Calculated properties

gas-phase abstraction reaction of H atoms with RuCl₄ to give RuCl₃ and HCl
functional: transition-state theory with Eckart tunneling on PBE0-D3(BJ)//ωB97X-D3(BJ)
remark: not checked against measurements; in ωB97M-V at 300 °C it's limited by collisions, so only an upper bound; a ground state's spin is unsure; needs a change of spin, so may be far slower; a far lower saddle may exist; overstated, as the saddle lies below the reactants
log10 of the rate constant in cm³ molecule⁻¹ s⁻¹ (100 °C, quartet path, high-pressure limit): -8.7
log10 of the rate constant in cm³ molecule⁻¹ s⁻¹ (200 °C, quartet path, high-pressure limit): -8.6
log10 of the rate constant in cm³ molecule⁻¹ s⁻¹ (300 °C, quartet path, high-pressure limit): -8.6
log10 of the rate constant in cm³ molecule⁻¹ s⁻¹ (400 °C, quartet path, high-pressure limit): -8.5